Simulation summary

Crystal, Symmetry, Case, Theory, Remark, Result, measured
Ti6CrNi5, Cmmm, -, MACE-MPA-0 (machine-learned potential), -, lowest optical phonon at the zone centre (negative if imaginary) 35.21 cm⁻¹, -
SrMg6Al2, P4/mmm, -, PBEsol, -, lowest optical phonon at the zone centre (negative if imaginary) 100.8 cm⁻¹, -
Na2PbSnO4, P-6m2, -, MACE-MPA-0 (machine-learned potential), -, lowest optical phonon at the zone centre (negative if imaginary) 46.24 cm⁻¹, -
AuGaO2, P63/mmc, on the lattice of AgGaO2, MACE-MPA-0 (machine-learned potential), -, lowest optical phonon at the zone centre (negative if imaginary) 50.37 cm⁻¹, -
C20H14N2O8, P-1, -, SevenNet-l3i5+D3(BJ) (machine-learned potential), -, lowest optical phonon at the zone centre (negative if imaginary) 36.57 cm⁻¹, -
Ta2W2Co, I4/mmm, -, HSE06, not the ground state, lowest optical phonon at the zone centre (negative if imaginary) 102.8 cm⁻¹, -
Y2LuZn6Al6, Fmmm, -, HSE06, -, lowest optical phonon at the zone centre (negative if imaginary) 58.99 cm⁻¹, -
SrLaRu2Si2, P4mm, -, PET-OMAD-S (machine-learned potential), -, lowest optical phonon at the zone centre (negative if imaginary) 108.2 cm⁻¹, -
layered LiCrO2, R-3m, "+1.6% uniaxial strain along [0001], other dimensions held", rigid-ion Morse (force field), not the ground state, lowest optical phonon at the zone centre (negative if imaginary) 232.3 cm⁻¹, -
SrOsF6, R-3, -, SevenNet-l3i5 (machine-learned potential), -, lowest optical phonon at the zone centre (negative if imaginary) 53.76 cm⁻¹, -
ScZrNO2, I212121, -, MACE-MPA-0 (machine-learned potential), -, lowest optical phonon at the zone centre (negative if imaginary) -153.4 cm⁻¹, -
Lu5Se4O, I4/mmm, -, PBEsol, -, lowest optical phonon at the zone centre (negative if imaginary) 36.20 cm⁻¹, -
BaAg2Ga, R-3m, -, PET-OMAD-S (machine-learned potential), -, lowest optical phonon at the zone centre (negative if imaginary) 31.68 cm⁻¹, -
RbLiWO4, P63, -, PET-OMat-S (machine-learned potential), -, lowest optical phonon at the zone centre (negative if imaginary) 27.83 cm⁻¹, -
Mn2FePb3, Cmmm, -, PET-OMat-S (machine-learned potential), -, lowest optical phonon at the zone centre (negative if imaginary) 43.12 cm⁻¹, -
baddeleyite-type hafnium oxide, -, -1.5% biaxial strain in the (001) plane, PBEsol, -, lowest optical phonon at the zone centre (negative if imaginary) 95.89 cm⁻¹; mean electronic relative permittivity 4.892; long-wavelength refractive index (mean over directions) 2.212, "HfO2 (monoclinic, P21/c): refractive index 1.88 (film, at 630 nm, sputtered 120 min, 410 nm thick, spectrophotometry); unstrained HfO2 (phase not stated): electronic permittivity 4 (refractive index squared)"